Calculated properties

formula & space group & case & theory & remark & result \\
\hline
amorphous multicomponent oxide with In, Ga and Zn cations in a mole ratio of 1:2:1 & - & O atom (of those within 4 Å) whose 1s level changes most at an O vacancy (charge 0) & HSE06 ΔSCF on r2SCAN geometries & not checked against measurements; a learned potential made the glass; some sites include a lasting rearrangement of the glass & average O 1s binding energy shift of 32 sites with respect to the O average in the defect-free film -0.14 eV; lowest O 1s core-level shift among 32 sites, relative to the mean O 1s binding energy of the defect-free film -1.20 eV; O 1s core-level shift (CLS) from the mean O 1s BE of the defect-free film, maximum across 32 sites 0.67 eV; 1σ width of the O 1s core-level shift (CLS) distribution for 32 sites 0.50 eV; ΔBE(O 1s) vs. the defect-free film's O mean, avg. of the 7 sites bonded to 2 Ga + 1 Zn 0.13 eV; ΔBE(O 1s) vs. the defect-free film's O mean, avg. of the 3 sites bonded to 2 In + 1 Ga -0.39 eV \\
the reaction NbF5* → NbF4* + F* on Si-terminated NbSi2(10-12) precovered with 5.2 I per nm² & - & 1.53 nm² cell & harmonic transition-state theory on r2SCAN+rVV10//rev-vdW-DF2 & the same calculation in rev-vdW-DF2 missed its lab check on clean surfaces' barriers; any barrier to entering the layer is left out; the saddle is mainly another motion than the bond's breaking; may be too fast, as any rise to the separated fragments isn't counted & log10 of the reactive sticking coefficient at 300 °C, neglecting site blocking by the layer -2.0 \\
Ir & Fm-3m & free-standing 5.01 nm thick (100) film, 26 atomic layers, 300 K, current along [011], by projection on atomic spheres & DFT (r2SCAN) & - & relative contribution of atomic layer 1 from the top to the ballistic conductance 4.7 %; relative contribution of atomic layer 2 from the top to the ballistic conductance 3.8 %; relative contribution of atomic layer 3 from the top to the ballistic conductance 3.5 %; relative contribution of atomic layer 4 from the top to the ballistic conductance 3.7 %; relative contribution of atomic layer 5 from the top to the ballistic conductance 3.6 %; relative contribution of atomic layer 6 from the top to the ballistic conductance 3.6 % \\
Si2CN4 & Aea2, No. 41 & C-site Ir (IrC), with chemical potentials relative to the elements of 0 eV for Ir and 0 eV for C & r2SCAN with HSE06 band edges & the host itself is unstable; the chemical potentials are unsure; not converged with the cell's size; not checked against measurements & defect formation energy at the valence band maximum (q = +2) 3.38 eV; defect formation energy at the valence band maximum (q = +1) 3.49 eV; defect formation energy at the valence band maximum (q = 0) 5.18 eV; defect formation energy at the valence band maximum (q = -1) 7.74 eV; defect formation energy at the valence band maximum (q = -2) 11.84 eV; formation energy (E_F = E_g/2) 4.85 eV \\